Calculations on rock-salt GaP with GAM yield a DOS within ~0.4 eV of E_F of 0.485 states/eV per atom and a highest zone-center phonon frequency of the computed cell of 248.3 cm-1.

With r²SCAN, we obtain for ScAlB4 [P6/mmm] ((2+2) SL) a DOS within ~0.4 eV of E_F of 0.176 states/eV per atom.

Calculations on Hf3ZrGe4Sb4 [I4mm] with HSE yield a DOS within ~0.4 eV of E_F of 0.276 states/eV per atom.

With vdW-DF2, we obtain for Bi2Sn3As6 [R3m] a DOS within ~0.4 eV of E_F of 0.318 states/eV per atom.

With rMS-RPBEl, we obtain for CaPdRuGe2 [I-4m2] a DOS within ~0.4 eV of E_F of 0.380 states/eV per atom.

Calculations on Ta5NbCd3Ag [Amm2] with r²SCAN yield a DOS within ~0.4 eV of E_F of 0.501 states/eV per atom, a highest zone-center phonon frequency of the computed cell of 240.0 cm-1 and an energy of mixing ΔE_mix (reference states: Ta6Cd3Ag and Nb6Cd3Ag, both in space group Amm2) of 2.175 meV atom⁻¹.

Calculations on Ta5WCN5 [P3m1] with r²SCAN yield a DOS within ~0.4 eV of E_F of 0.212 states/eV per atom.

Calculations on HfTiW4 [F-43m] with LDA yield a DOS within ~0.4 eV of E_F of 0.500 states/eV per atom.

Calculations on Ba4Cd [P-1] with optB88-vdW yield a DOS within ~0.4 eV of E_F of 1.342 states/eV per atom.

Calculations on PdPtAgGa [I4/mmm] with LDA yield a DOS within ~0.4 eV of E_F of 0.277 states/eV per atom.

Calculations on Ca5Ag [P4/mmm] with BLYP yield a DOS within ~0.4 eV of E_F of 1.122 states/eV per atom.

With LDA, we obtain for Sr6Ir3Zn2Cd [Cm] a DOS within ~0.4 eV of E_F of 0.548 states/eV per atom and an energy of mixing ΔE_mix (reference states: Sr2IrZn and Sr2IrCd, both in space group R3m) of 0.417 meV atom⁻¹.

With vdW-DF3-opt1, we obtain for Nb6IrPt [Pm-3] a DOS within ~0.4 eV of E_F of 0.933 states/eV per atom.

With GGA-PBEsol, we obtain for BaAg3Ga [I4mm] a DOS within ~0.4 eV of E_F of 0.485 states/eV per atom and a highest zone-center phonon frequency of the computed cell of 176.4 cm-1.

With PBEsol+SOC, we obtain for ScNi2Si2 [I4/mmm] a DOS within ~0.4 eV of E_F of 0.656 states/eV per atom.

Calculations on Ca3Pb6BiSb2 [C2/m] with GGA-PBEsol yield a DOS within ~0.4 eV of E_F of 0.521 states/eV per atom, a VRH shear modulus G of 15.81 GPa, a Hill Young's modulus E_H of 42.64 GPa, a ν (Hill average) of 0.348, a longitudinal wave speed c_L in a polycrystal of 2.775 km/s and an aggregate shear-wave velocity V_S of 1.339 km/s.

Calculations on MnMoS4 [P2/m] with rev-vdW-DF2+SOC yield a DOS within ~0.4 eV of E_F of 0.649 states/eV per atom, a maximum spin magnetic moment on a single atom of 2.751 μB and a maximum on-site orbital magnetic moment (absolute value) of 0.005 μB.

Calculations on Pt2CoNiCu2Al4 [Cm] with HISS+SOC (remark: doubtful: the cells may be in different spin or electronic states, so their differences needn't come from the stated change) yield a DOS within ~0.4 eV of E_F of 0.328 states/eV per atom.

Calculations on Co2NiCu3Sn6 [R-3] with N12 yield a DOS within ~0.4 eV of E_F of 0.553 states/eV per atom.

Calculations on Sr3Ca3Pt3AgAu2 [C2] with r²SCAN yield a DOS within ~0.4 eV of E_F of 0.371 states/eV per atom, a highest zone-center phonon frequency of the computed cell of 182.0 cm-1 and an energy of mixing ΔE_mix (reference states: SrCaPtAu and SrCaPtAg, both in space group Amm2) of -0.968 meV atom⁻¹.

With HSE, we obtain for Hf4Sn2Bi3Sb3 [Fmm2] a DOS within ~0.4 eV of E_F of 0.299 states/eV per atom and an energy of mixing ΔE_mix (reference states: Hf2SnSb3 and Hf2SnBi3, both in space group P-4m2) of 28.27 meV atom⁻¹.

Calculations on PdPtSn2 [Pmn21] with r²SCAN yield a DOS within ~0.4 eV of E_F of 0.264 states/eV per atom, a highest zone-center phonon frequency of the computed cell of 190.7 cm-1 and an energy of mixing ΔE_mix (reference states: PdSn and PtSn, both in space group Pnma) of -14.60 meV atom⁻¹.

Calculations on CdPbS2 [P4/mmm] with HSEsol yield a DOS within ~0.4 eV of E_F of 0.086 states/eV per atom, a highest zone-center phonon frequency of the computed cell of 183.2 cm-1 and an energy of mixing ΔE_mix (reference states: PbS and CdS, both in space group Fm-3m) of 86.86 meV atom⁻¹.

Calculations on ZrV2GaN [Cmcm] with r²SCAN yield a DOS within ~0.4 eV of E_F of 0.677 states/eV per atom, a highest zone-center phonon frequency of the computed cell of 586.6 cm-1 and an energy of mixing ΔE_mix (reference states: Zr3GaN and V3GaN, both in space group Cmcm) of 98.26 meV atom⁻¹.